Calculations on monoclinic Bi4 Na12 O11 in Cm, #8 with r2SCAN+rVV10 yield a ν_NQR of the highest-frequency ²⁰⁹Bi line of 218.0 MHz.

Calculations on monoclinic Bi5 K11 O12 in Cm, #8 with r2SCAN+rVV10 yield a ν_NQR of the highest-frequency ²⁰⁹Bi line of 425.5 MHz.